Computed values

According to GGA-PBEsol, HfSb2 in P4/nmm has a density of electronic states g(E) within roughly 0.4 eV on either side of the Fermi level of 0.344 states/eV per atom.

According to HSE, a Cu-on-Ga substitution (Cu(Ga)) in MAX-phase V2GaC (1-in-8 replacement) has a density of electronic states g(E) within roughly 0.4 eV on either side of the Fermi level of 0.418 states/eV per atom.

At the GGA-PBEsol level, a neutral Zr vacancy (V(Zr)) (next to 12 Co and 4 Zr) in Zr3Co8Zn in Cm, no. 8 (36-atom supercell) (remark: doubtful: it relaxed to a cell whose proportions differ from the given one's by over 8%) shows a density of electronic states g(E) within roughly 0.4 eV on either side of the Fermi level of 1.238 states/eV per atom, a spin polarisation near the Fermi level of -37.94 %, a total spin moment ms of the cell of 16.23 μ_B and a largest on-site spin moment of 0.984 μ_B.

At the HSE level, B substituting for N (next to 3 Hf and 3 Zr) in HfZrNbN2 in R3m (12.5% B) shows a density of electronic states g(E) within roughly 0.4 eV on either side of the Fermi level of 0.279 states/eV per atom.

At the HSE level, Pd substituting for Ir (site 1 of 2) in Y2Ir4RhB4 in Fmmm (1 in 12) shows a density of electronic states g(E) within roughly 0.4 eV on either side of the Fermi level of 0.244 states/eV per atom.

At the r2SCAN+SOC level, a neutral Nb vacancy (V(Nb)) in NbMoSi in Pnma, no. 62 (24-atom supercell) shows a density of electronic states g(E) within roughly 0.4 eV on either side of the Fermi level of 0.570 states/eV per atom.

According to GGA-PBEsol, nickel trialuminide in Pmmm, no. 47 has a density of electronic states g(E) within roughly 0.4 eV on either side of the Fermi level of 0.415 states/eV per atom.

According to optB88-vdW, Hf3Zn3N in Fd-3m, no. 227 (remark: doubtful: the average over energy may be far from the value at the Fermi level itself, and can even change the other way) has a density of electronic states g(E) within roughly 0.4 eV on either side of the Fermi level of 0.597 states/eV per atom.

At the HSE level, Pd2Te3 in R-3, no. 148 shows a density of electronic states g(E) within roughly 0.4 eV on either side of the Fermi level of 0.409 states/eV per atom.

At the HSE level, a B-on-O substitution (B(O)) in MgY3O in C2/m, no. 12 (1-in-7 replacement) shows a density of electronic states g(E) within roughly 0.4 eV on either side of the Fermi level of 0.492 states/eV per atom.

At the PBEsol+SOC level, Mg2VO4 in Fd-3m, no. 227 shows a density of electronic states g(E) within roughly 0.4 eV on either side of the Fermi level of 0.370 states/eV per atom, a largest on-site spin moment of 0.956 μ_B and a magnitude of the largest atomic orbital magnetic moment of 0.024 μ_B.

According to r2SCAN+rVV10, a neutral Mn-on-Ta antisite in TaMnPt2 in P4/mmm (32-atom cell) has a density of electronic states g(E) within roughly 0.4 eV on either side of the Fermi level of 0.360 states/eV per atom, a spin polarisation near the Fermi level of -58.49 %, a total spin moment ms of the cell of 23.51 μ_B and a largest on-site spin moment of 4.161 μ_B.

At the SOGGA11 level, a neutral interstitial C atom (C(i)) in Y8SbTe4Se3 in R-3m, no. 166 (32-atom supercell) shows a density of electronic states g(E) within roughly 0.4 eV on either side of the Fermi level of 0.380 states/eV per atom.

At the optB88-vdW level, neutral antisite Nb on the Ta sublattice (Nb(Ta)) (site 2 of 2) in TaNb2CN2 in P3m1, no. 156 (48-atom supercell) shows a density of electronic states g(E) within roughly 0.4 eV on either side of the Fermi level of 0.324 states/eV per atom.

According to r²SCAN, a neutral Se vacancy (V(Se)) in Pd5SnSe in P4/mmm, no. 123 (28-atom supercell) has a density of electronic states g(E) within roughly 0.4 eV on either side of the Fermi level of 0.431 states/eV per atom.

According to GGA-PBEsol, a Co-on-Ru substitution (Co(Ru)) in MgRuNi2C in P4/mmm, no. 123 (1-in-6 replacement) (remark: doubtful: the average over energy may be far from the value at the Fermi level itself, and can even change the other way) has a density of electronic states g(E) within roughly 0.4 eV on either side of the Fermi level of 0.461 states/eV per atom.

At the HSE12s level, Hf6PdIn2 in P-62m, no. 189 shows a density of electronic states g(E) within roughly 0.4 eV on either side of the Fermi level of 0.694 states/eV per atom.

At the mTASK level, Zr substituting for La in La2Rh3AuSb4 in C222 (1 in 6) shows a density of electronic states g(E) within roughly 0.4 eV on either side of the Fermi level of 0.370 states/eV per atom.

At the HISS level, a neutral Pd vacancy (V(Pd)) (site 1 of 3) in Ca2Pd4CuAs3 in P-4m2, no. 115 (30-atom supercell) shows a density of electronic states g(E) within roughly 0.4 eV on either side of the Fermi level of 0.369 states/eV per atom.

At the r2SCAN-L level, CuAl6 in Fmmm shows a density of electronic states g(E) within roughly 0.4 eV on either side of the Fermi level of 0.341 states/eV per atom.

At the GGA-PBEsol level, a Zn-on-Pt substitution (Zn(Pt)) (site 2 of 2) in Fe3C-type Pt3Si (1-in-24 replacement) shows a density of electronic states g(E) within roughly 0.4 eV on either side of the Fermi level of 0.317 states/eV per atom.

According to HSE, an In-on-Al substitution (In(Al)) in Pd2CuAl4 in P4/mmm, no. 123 (1-in-16 replacement) has a density of electronic states g(E) within roughly 0.4 eV on either side of the Fermi level of 0.259 states/eV per atom.

According to r²SCAN, a neutral vanadium vacancy (Vac(V)) in Nb2VN3 in R32, no. 155 (24-atom supercell) has a density of electronic states g(E) within roughly 0.4 eV on either side of the Fermi level of 0.253 states/eV per atom.

At the mBEEF level, Li substituting for Ti (15-fold site) in Ti5Si3 in P63/mcm (1 in 20) shows a density of electronic states g(E) within roughly 0.4 eV on either side of the Fermi level of 0.630 states/eV per atom.

At the r2SCAN+rVV10 level, Sc5Co2Au in Fmmm, no. 69 shows a density of electronic states g(E) within roughly 0.4 eV on either side of the Fermi level of 0.957 states/eV per atom.

According to HSE, a Ti-on-Sc substitution (Ti(Sc)) (next to 3 As, 1 Ge and 2 Se) in Sc4GeAs2Se in P2/m, no. 10 (6.25% Ti substitution) has a density of electronic states g(E) within roughly 0.4 eV on either side of the Fermi level of 0.172 states/eV per atom.

According to DFT-LDA, Y3MnAl3Ge2 in P-62m, no. 189 has a density of electronic states g(E) within roughly 0.4 eV on either side of the Fermi level of 0.536 states/eV per atom, a spin polarisation near the Fermi level of -47.88 %, a largest on-site spin moment of 1.542 μ_B, a MCA energy (positive for easy-axis anisotropy) of -0.029 meV per atom, a MAE per unit volume (positive for easy-axis anisotropy) of -0.251 MJ/m³ and an orbital moment m_orb of the most strongly magnetic element of 0.041 μ_B.

According to r²SCAN, Nb2GaC MAX phase in P63/mmc has a density of electronic states g(E) within roughly 0.4 eV on either side of the Fermi level of 0.377 states/eV per atom.

At the r²SCAN level, a neutral Cu vacancy (V(Cu)) in Cu3AsS4 in P-43m, no. 215 (32-atom supercell) shows a density of electronic states g(E) within roughly 0.4 eV on either side of the Fermi level of 0.433 states/eV per atom.

At the HISS level, a P-on-As substitution (P(As)) in BaNbNiAs2 in I-4m2, no. 119 (1-in-10 replacement) shows a density of electronic states g(E) within roughly 0.4 eV on either side of the Fermi level of 0.479 states/eV per atom.

At the MGGAC level, a neutral Te vacancy (V(Te)) (site 3 of 6) in TiMo3Se2Te6 in P3m1, no. 156 (36-atom supercell) shows a density of electronic states g(E) within roughly 0.4 eV on either side of the Fermi level of 0.324 states/eV per atom.

According to AM05, a neutral Al-on-Hf antisite in Hf2Ga2Al in Fdd2 (30-atom cell) has a density of electronic states g(E) within roughly 0.4 eV on either side of the Fermi level of 0.460 states/eV per atom.